| compound | symmetry | system | measured | functional | remark | result |
|---|---|---|---|---|---|---|
| ZnV₂O₄ | I4₁/a, no. 88 | - | ZnV2O4 (spinel, Fd-3m): density = 5.16 g/cm³ (X-ray density) | r²SCAN+U | - | volumetric mass density 5.16 g/cm³; ΔE vs. competing phases -47 meV per atom |
| KC₂O₂N₅ | P2₁/c, no. 14 | - | - | r²SCAN | - | volumetric mass density 2.03 g/cm³; ΔE vs. competing phases 737 meV per atom; cohesive energy E_c 4.53 eV per atom |
| Li₂SnSe₃ | Cc, no. 9 | - | - | r²SCANh | without LO-TO splitting | highest optical phonon frequency at Γ 380 cm-1 |
| LaMg₄Pd | Pmma, no. 51 | - | - | r²SCAN | - | net magnetic moment μ 0.00 μ_B/atom |
| LiLu₄Ge₄ | Pnma, no. 62 | - | - | r²SCAN | - | enthalpy of formation -0.86 eV per atom |
| CaCu₂S₂ | P-3m1, no. 164 | - | - | r²SCAN+rVV10 | - | κ_L along a at room temperature (BTE, r2SCAN) 1.90 W/(m K); BTE-calculated b-direction phonon thermal conductivity κ_ph at room temperature in r2SCAN 1.90 W/(m K); κ_L along c at room temperature (r2SCAN-BTE) 1.44 W/(m K); phonon mean free path at 50% cumulative lattice thermal conductivity at room temperature (BTE, r2SCAN) 24.1 nm; directionally averaged lattice thermal conductivity κ_l at room temperature for a monoisotopic composition (Peierls–Boltzmann equation, r2SCAN) 1.75 W/(m K); four-phonon (4ph) share of scattering among the phonons responsible for heat transport at room temperature from the Peierls–Boltzmann equation in r2SCAN 29.2 % |
| FeCuAl | P4/nmm | - | - | r²SCAN | - | volume 12.3 Å³ per atom |
| Ba2Bi2O2Te3 | C2/m | (20-1) surface | - | r²SCAN | - | surface energy σ 0.22 J/m² |
| Ag2CdSiTe4 | I-42m | temperature: 900, bands: hse06, carriers: holes, doping: 19 | - | AMSET without the carriers' screening of phonons (r²SCAN's bands fitted to HSE06's, with spin-orbit coupling) | - | AMSET thermopower at 900 K for 10¹⁹ cm⁻³ hole doping 424 μV K⁻¹; AMSET power factor S²σ at optimal hole doping at 900 K 16.4 μW/(cm K²); p-type PF_max (AMSET, best axis, 900 K) 18.0 μW/(cm K²); thermoelectric power factor (PF) anisotropy ratio, best/worst axis, with hole doping optimized for the best axis (AMSET, T = 900 K) 1.4; peak p-type ZT at 900 K with an assumed lattice thermal conductivity 0.88 |
| ZrPtSn | F-43m, no. 216 | - | - | r²SCAN | - | volumetric mass density 10.36 g/cm³; ΔE vs. competing phases -266 meV per atom; cohesive energy E_c 6.00 eV per atom |
| AgMg₂GaSe₄ | I-42m, no. 121 | - | - | AMSET without the carriers' screening of phonons (r²SCAN's bands fitted to HSE06's, with spin-orbit coupling) | - | AMSET-calculated electron mobility μ_e at 600 K 97 cm²/Vs; maximum n-type power factor at 600 K (AMSET) 3.9 μW/(cm K²); n-type Seebeck coefficient S (10¹⁹ cm⁻³, 600 K, AMSET) -180 μV K⁻¹; peak dimensionless figure of merit for electron carriers at 600 K with an assumed phonon thermal conductivity κ_ph 0.20; μ_e (AMSET, 600 K, second-best axis) 96 cm²/Vs; polar optical phonon scattering rate of electrons in the pure crystal at 600 K 89.3 per ps |
| BeGeN₂ | Pna2₁, no. 33 | - | - | HSE | - | enthalpy of formation -0.69 eV per atom |
| Sc₂Zr₂N₃ | C2/m, no. 12 | - | - | linear response in r²SCAN | - | electron-phonon coupling strength 0.32 |
| Zr₅Te₆ | P-3m1, no. 164 | - | - | GGA-PBEsol | - | rigidity modulus 48 GPa; Young's modulus E 120 GPa |
| AlB2-type VB₂ | - | - | - | linear response in r²SCAN | - | electron-phonon coupling strength 0.32 |
| PtSnS | P2₁3, no. 198 | - | - | r²SCAN | - | theoretical smallest direct gap 1.18 eV |